Simulation summary

Crystal  Space group  Method  Elastic constant (C11) [GPa]  Elastic constant (C12) [GPa]  Elastic constant (C13) [GPa]  Elastic constant (C33) [GPa]  Elastic constant (C44) [GPa]  Elastic constant (C66) [GPa]
tetragonal Nb3Ge2  P4/mbm, tetragonal  r²SCAN  299  153  125  284  117  99.5